First-principles data

Calculations on Cd(OH)F [P63mc] with r²SCAN+rVV10 yield a density of 5.37 g/cm³, an energy above competing phases of 54 meV/atom and a cohesive energy of 3.50 eV/atom.
Calculations on Ti3Co4Al8 [Fm-3m] with DFT-r2SCAN yield a density of 4.91 g/cm³, an energy above competing phases of -2 meV/atom, a cohesive energy of 4.63 eV/atom and a states at Fermi level of 0.41 per eV per atom.